First-principles data

As measured, In2Ge2O7 (C2/m) at ambient pressure has a band gap of 4.43 eV. According to GW (G0W0 from HSE06), In2Ge2O7 (C2/m) (at 9 GPa) has a calculated bandgap energy of 5.2 eV.